Calculations on Au4Ni3 (I4/mmm, tetragonal) with DFT (PBEsol) yield a computed band gap of 0.0 eV.
With rigid-ion Morse (force field), we obtain for BaNiO2 (Cmcm) (+2.4% shear strain between [001] and [010]) (remark: doubtful: it relaxed to a cell whose proportions differ from the given one's by over 8%; without LO-TO splitting) a highest zone-center phonon of 620 cm⁻¹.
With PBE0, we obtain for zinc-blende CdSe (F-43m) (-3% biaxial strain in the (111) plane) a computed band gap of 1.8 eV. Experiment gives unstrained CdSe (zincblende, F-43m) a band gap of 1.7 eV (300 K).
Calculations on AlBiO4 (Cmmm, orthorhombic) with HSE06 hybrid DFT yield a computed smallest direct gap of 1.386 eV.